Relaxed structures from a DFT study of Ca on Ga's site next to Sn on Ga's site in GaN (P63mc)

They can include metastable forms, forms that only their symmetry keeps from distorting, and reference structures, such as a clean host or a free molecule. Many lattices were held, and may come from another functional. Learned potentials proposed many of the starting structures, and made any amorphous part.

A supercell with the defect (1 Ca, 76 Ga, 78 N and 1 Sn atoms), relaxed in r2SCAN:
156
Lattice="11.1438 -2.7574 5.1846 -1.592 -8.2721 10.3692 6.3679 -5.5148 -10.3692" pbc="T T T"
N 7.96 -6.536 -8.449
Ga 6.327 -7.389 -7.78
N 9.526 -7.358 -5.827
N 12.657 -7.358 -5.83
N 6.359 -7.346 -5.831
N 4.754 -4.608 -5.792
Ga 6.376 -9.191 -5.195
Ga 4.765 -6.442 -5.169
Ga 11.109 -6.435 -5.178
Ga 7.948 -6.473 -5.141
N 6.394 -9.174 -3.26
N 9.559 -9.188 -3.233
N 12.733 -9.19 -3.238
N 15.912 -9.193 -3.236
N 4.778 -6.442 -3.222
N 7.96 -6.435 -3.212
N 11.128 -6.43 -3.23
N 3.184 -3.685 -3.227
N 6.363 -3.677 -3.223
Ga 7.963 -10.105 -2.601
Ga 11.147 -10.111 -2.595
Ga 14.318 -10.115 -2.598
Ga 4.78 -10.043 -2.613
Ga 6.368 -7.353 -2.573
Ga 9.55 -7.356 -2.58
Ga 12.717 -7.354 -2.595
Ga 15.857 -7.363 -2.56
Ga 4.775 -4.603 -2.587
Ga 7.957 -4.592 -2.589
N 6.605 -13.002 -0.692
N 4.777 -9.807 -0.734
N 7.968 -10.102 -0.644
N 11.152 -10.106 -0.642
N 14.326 -10.107 -0.647
N 12.732 -7.351 -0.642
N 3.149 -7.29 -0.638
N 6.405 -7.3 -0.631
N 9.56 -7.348 -0.633
N 4.792 -4.607 -0.638
N 7.971 -4.58 -0.644
N 11.151 -4.598 -0.642
N 3.228 -1.898 -0.645
Ga 8.04 -11.956 -0.059
Ca 4.737 -11.93 -0.137
Ga 1.634 -0.982 -0.06
Ga 11.186 -11.942 0
Ga 14.333 -11.944 -0.012
Ga 9.561 -9.186 -0.003
Ga 12.739 -9.186 -0.001
Ga 3.172 -9.129 -0.013
Ga 6.381 -9.139 -0.011
Ga 4.78 -6.439 -0.004
Ga 7.98 -6.408 0.006
Ga 11.148 -6.433 0.004
Ga 14.313 -6.433 0.011
Ga 3.199 -3.711 -0.003
Ga 6.375 -3.679 0
N 9.539 -14.704 1.948
N 8.05 -11.904 1.923
N 14.314 -11.93 1.925
N 12.735 -9.182 1.95
N 9.548 -3.701 1.926
N 11.167 -11.939 1.954
N 3.168 -9.175 1.951
N 6.37 -9.196 1.956
N 9.565 -9.179 1.951
N 1.577 -6.432 1.959
N 4.776 -6.445 1.952
N 7.962 -6.437 1.956
N 11.146 -6.433 1.954
N 3.19 -3.704 1.95
N 6.368 -3.679 1.953
N 4.689 -11.903 2.123
Sn 6.375 -12.873 2.596
Ga 9.611 -12.874 2.599
Ga 12.753 -12.867 2.591
Ga 4.754 -10.059 2.627
Ga 7.979 -10.064 2.596
Ga 11.152 -10.103 2.594
Ga 14.321 -10.103 2.599
Ga 6.371 -7.353 2.593
Ga 3.173 -7.344 2.591
Ga 9.557 -7.342 2.593
Ga 12.733 -7.35 2.598
Ga 1.588 -4.6 2.591
Ga 4.784 -4.612 2.591
Ga 7.958 -4.601 2.598
Ga 11.139 -4.592 2.583
Ga 3.211 -1.888 2.595
Ga 6.363 -1.841 2.591
N 14.057 -15.773 4.447
N 9.549 -12.865 4.549
N 12.737 -12.868 4.547
N 1.596 -10.114 4.542
N 7.955 -10.113 4.548
N 11.135 -10.11 4.547
N 3.18 -7.352 4.542
N 6.357 -7.374 4.546
N 9.547 -7.361 4.546
N 12.723 -7.339 4.549
N 7.919 -4.654 4.546
N 1.594 -4.593 4.537
N 4.767 -4.605 4.542
N 11.132 -4.595 4.54
N 4.77 -10.095 4.58
N 6.382 -12.875 4.656
Ga 12.669 -14.727 5.17
Ga 4.737 -11.934 5.203
Ga 7.993 -11.929 5.232
Ga 11.152 -11.947 5.189
Ga 3.173 -9.182 5.195
Ga 6.365 -9.195 5.204
Ga 9.551 -9.192 5.191
Ga 12.713 -9.169 5.191
Ga 7.944 -6.463 5.189
Ga 1.595 -6.429 5.179
Ga 4.775 -6.44 5.18
Ga 11.132 -6.431 5.18
Ga 3.184 -3.687 5.185
Ga 6.358 -3.682 5.174
Ga 9.498 -3.71 5.167
N 12.706 -14.704 7.133
N 11.14 -11.945 7.14
N 3.183 -9.19 7.143
N 9.549 -9.197 7.141
N 11.134 -6.451 7.136
N 1.615 -6.424 7.122
N 4.786 -6.432 7.129
N 7.963 -6.442 7.141
N 7.966 -11.941 7.164
N 6.373 -9.196 7.151
Ga 9.556 -12.87 7.785
Ga 12.732 -12.867 7.772
Ga 1.599 -10.121 7.777
Ga 4.774 -10.111 7.781
Ga 7.964 -10.103 7.801
Ga 11.136 -10.111 7.79
Ga 0.049 -7.378 7.773
Ga 3.2 -7.351 7.773
Ga 6.37 -7.354 7.775
Ga 9.546 -7.367 7.787
N 4.784 -10.116 9.727
N 11.14 -10.108 9.745
N 3.264 -7.359 9.722
N 6.39 -7.351 9.718
N 9.56 -7.358 9.74
N 7.973 -10.1 9.75
Ga 11.147 -11.955 10.366
Ga 7.968 -11.948 10.359
Ga 3.194 -9.196 10.358
Ga 6.365 -9.184 10.358
Ga 9.557 -9.189 10.417
N 11.149 -11.969 12.309
N 6.34 -9.177 12.295
N 9.552 -9.189 12.395
Ga 7.9 -10.141 12.938
